Task: estimate the DFT (r2SCAN) result for the (01-13) surface of TiV2N3 in P-3m1.
Answer: surface energy 1.78 J/m²

Q: What does DFT (r2SCAN) give for La2ScN3 in Cm?
A: The formation energy per atom is -1.68 eV atom⁻¹.

Task: estimate the DFT (r2SCAN) result for trigonal Al3C2N in P3m1.
Answer: volume per atom 10.9 Å³/atom

Task: estimate the DFT (r2SCAN) result for a (110) slab of cubic Ga4Mn in Im-3m.
Answer: WF 3.90 eV

Task: estimate the DFT (r2SCAN) result for the (100) surface of SrPtH3 in Pm-3m (remark: perhaps lowered by a distortion).
Answer: surface energy 0.59 J/m²

Q: What does DFT (r2SCAN) give for Al2Si in Imma?
A: The formation energy per atom is 0.03 eV atom⁻¹.

Task: estimate the r2SCAN+DMFT at 600 K with a fixed double counting, paramagnetic result for CoPd2Te2 in C2 (double counting: fixed, bands: r2scan, kelvin: 600).
Answer: energy gap from paramagnetic DMFT 0.0 eV, mass enhancement m*/m from DFT+DMFT 1.39, γ per formula unit (DMFT) 11.5 mJ/(mol K²), DMFT long-time local moment along one axis in the paramagnetic state, maximum over sites 0.39 μB and largest DMFT instantaneous on-site magnetic moment (z component) 1.47 μB

Task: estimate the DFT (r2SCAN) result for tetragonal Si2Tc in I4/mmm.
Answer: incompressibility 224 GPa

Task: estimate the r2SCAN+U result for LaYFeVO6 in P21.
Answer: net magnetic moment μ 0.30 μB per atom

Task: estimate the DFT (r2SCAN) result for Ca3ScAlSb4 in R3c (no spin).
Answer: calculated E_g (direct) 0.44 eV

Task: estimate the the RPA on formation and cohesion (on r2SCAN's orbitals) result for triclinic Pd2S12Sn in P1.
Answer: cohesive energy in the random-phase approximation 3.05 eV atom⁻¹

Q: What does r2SCAN+U give for MnIr2O5 in Pmn21?
A: The highest magnetic moment on any atom is 4.26 μB, the magnetization is 0.00 T, the magnitude of the spin polarization at the Fermi level is 0.00 % and the energetic preference for ferromagnetism over the lowest-lying alternative ordering is -92 meV per magnetic atom.

Q: What does DFT (r2SCAN) give for a (010) slab of orthorhombic Fe2GeO5 in Pmc2_1?
A: The surface energy is 0.57 J/m².

Task: estimate the DFT (r2SCAN) result for monoclinic Cr6Pt in C2/m.
Answer: highest magnetic moment on any atom 3.10 μB, magnetization 0.00 T and magnitude of the spin polarization at the Fermi level 0.00 %

Q: What does r2SCAN with independent particles and HSE06's gap, at long wavelengths give for Zn7Be5Si6O24 in P1 (gap: HSE06, wavelength: 266, thickness: 500)?
A: The long-wavelength refractive index (IPA) is 1.66 and the long-wavelength birefringence in the independent-particle approximation is 0.017.

Q: What does r2SCAN+rVV10 give for rhombohedral Nb2Se5 in R-3m (remark: the magnetic order is undecided)?
A: The net magnetic moment μ is 0.06 μB per atom.